Computed values

Crystal & Space group & Theory & Remark & Mixing enthalpy with respect to Pm$\bar{3}$m Sn$_{3}$PbSe$_{4}$ and Pm$\bar{3}$m Sn$_{3}$PbS$_{4}$ [meV/atom] \\
\hline
Sn3PbSe3S & P4/mmm & PET-OMat-S (machine-learned potential) & doubtful: the cell and its end members may not have kept one structure & 8.896 \\